DFT results

TaNbSi₂ in Immm by optB88-vdW (remark: doubtful: it includes the strain energy of another functional's geometry) -> formation enthalpy -0.2 eV atom⁻¹